Computed values

HSE06@PBE gives alpha-MoTe2 (+1% (0001) biaxial strain) a theoretical band gap of 1.0 eV. As measured, unstrained MoTe2 (P63/mmc) has a band gap of 1.0 eV (indirect, bulk).
MACE-MPA-0 (machine-learned potential) predicts that ordered Hf0.5Zr0.5GeO4 (I-4) (-0.5% axial strain in the [110] direction) has an E_strained − E_unstrained of 0.238 meV/atom and a uniaxial stress (+ tensile, − compressive) of -1.373 GPa.
EAM (force field) gives WMoAl10 (P312) a lowest ω_opt(Γ) (< 0 if imaginary) of 46.41 cm^-1.
revPBE+D3(BJ) gives Ge1 Mg1 O3 (P4mm) an electron effective mass m* of 0.25 mₑ.